Calculated properties

Compound	Symmetry	Theory	Result
rhombohedral RbBrO3 (rubidium bromate)	R3m	r2SCAN	elastic constant (C11) 45.8 GPa; elastic constant (C12) 13.9 GPa; elastic constant (C13) 14.7 GPa; elastic constant (C33) 28.3 GPa; elastic constant (C44) 15.5 GPa; elastic constant (C14) -1.5 GPa
Tl3TaS4	I-43m	r²SCAN+rVV10 and r²SCAN	elastic constant (C11) 58.3 GPa; elastic constant (C12) 12.5 GPa; elastic constant (C44) 2.2 GPa
monoclinic CsMnP4O12	P2_1	r²SCAN+U and HSE06	elastic constant (C44) 25.3 GPa; elastic constant (C55) 30.0 GPa; elastic constant (C66) 24.2 GPa; elastic constant (C15) 7.0 GPa; elastic constant (C25) 1.0 GPa; elastic constant (C35) 10.0 GPa
tetragonal LaYO2Te	I4mm	r2SCAN	elastic constant (C11) 173 GPa; elastic constant (C12) 41.7 GPa; elastic constant (C13) 41.5 GPa; elastic constant (C33) 121 GPa; elastic constant (C44) 14.6 GPa; elastic constant (C66) 57.0 GPa
orthorhombic La3AlSe6 (lanthanum aluminum selenide)	Cmc2_1	r²SCAN+rVV10 and r²SCAN	elastic constant (C44) 18.2 GPa; elastic constant (C55) 17.6 GPa; elastic constant (C66) 19.6 GPa
Y3AlS6	Cmc21	r2SCAN	elastic constant (C11) 141 GPa; elastic constant (C12) 37.7 GPa; elastic constant (C13) 44.7 GPa; elastic constant (C22) 115 GPa; elastic constant (C23) 36.1 GPa; elastic constant (C33) 143 GPa
monoclinic Zn4V2O9 (zinc vanadium oxide)	P2_1	r2SCAN	elastic constant (C46) -1.4 GPa
orthorhombic MgZnS2 (magnesium zinc sulfide)	Pna2_1	r2SCAN	elastic constant (C44) 23.9 GPa; elastic constant (C55) 22.4 GPa; elastic constant (C66) 26.2 GPa
tetragonal Ba2Ag2TeSF2	P4mm	r2SCAN	elastic constant (C11) 96.2 GPa; elastic constant (C12) 26.4 GPa; elastic constant (C13) 41.1 GPa; elastic constant (C33) 60.2 GPa; elastic constant (C44) 28.6 GPa; elastic constant (C66) 17.9 GPa
orthorhombic RbNbB2O6	Pmn2_1	r2SCAN	elastic constant (C44) 13.9 GPa; elastic constant (C55) 69.8 GPa; elastic constant (C66) 9.2 GPa
cubic Ba4O3 (barium oxide)	P-43m	r²SCAN+rVV10 and r²SCAN	elastic constant (C11) 42.9 GPa; elastic constant (C12) 31.5 GPa; elastic constant (C44) 12.9 GPa
La4O4SeS2	Amm2	r2SCAN	elastic constant (C44) 47.5 GPa; elastic constant (C55) 12.5 GPa; elastic constant (C66) 49.5 GPa